Calculated properties

Within r²SCAN, a substitutional Al impurity at the Ga site (Al$_{Ga}$) (next to 6 Ga, 3 Rh, 4 Ru and 1 Sc) in ScRu$_{2}$RhGa$_{4}$ intermetallic (R$\bar{3}$m, No. 166) (1/16 substitution) is found to have a substitution energy of -0.69 eV.